Simulation summary

* monoclinic hafnium oxide, Li<sub>i</sub>-N<sub>O</sub>, charge -1, spin 1/2, on the O site with 4 Hf at a mean 2.20 Å, about C1 symmetry, nucleus: Hf with 7 O at 2.11 to 2.26 Å and 1 Li at 2.80 Å, with the most spin: r2SCAN on HSE06 geometries (remark: this charge is never the stable one) net unpaired spin inside the atomic Voronoi polyhedron 0.216 electrons
* 4H-silicon carbide [P6<sub>3</sub>mc], Ga<sub>Si</sub>-Cl<sub>C</sub>, 4H polytype, charge +1, spin 1/2, on the hexagonal site of C and the hexagonal site of Si, about Cs symmetry, nucleus: Si with 4 C at 1.87 to 1.90 Å, 3.15 Å from the atom with the most spin, mean of 2 alike: PBEsol on HSE06 geometries net unpaired spin inside the atomic Voronoi polyhedron 0.015 electrons